Calculated properties

At the HSE06 level, Rh4Ru (R-3m) (at the lattice parameters of Rh4Ni) shows a calculated band gap of 0.00 eV.
According to r2SCAN+D3(BJ), C8H18As2O4 (C2/m) has a calculated band gap of 4.67 eV.